DFT results

We ran TPSS on B1 cadmium oxide (remark: doubtful: it includes the strain energy of another functional's geometry) and found that its ΔE relative to the WZ phase is -66.02 meV per atom.

When zinc-blende ZnS (space group F-43m) is calculated with CHGNet 0.3.0 (machine-learned potential), the ΔE relative to the WZ phase is -4.64 meV per atom.